DFT results

Within r²SCAN, an O atom (bonded to 1 In, 1 Ga and 1 Zn; 2.79 Å from the defect) at an O vacancy holding one H (charge +1; as H on metal; the missing O was bonded to 2 Ga and 2 Zn; nearest metals Ga at 1.8 Å, Ga at 1.9 Å, Zn at 2.6 Å, Zn at 3.3 Å and Zn at 3.6 Å) in a-InGaZnO₄ at a low density of 5.24 g/cm³ (remark: such values missed their lab check; a learned potential made the glass) is found to have a nuclear quadrupole coupling constant C_Q of ¹⁷O of -5.38 MHz and an asymmetry η_Q of the quadrupole coupling tensor of 0.83.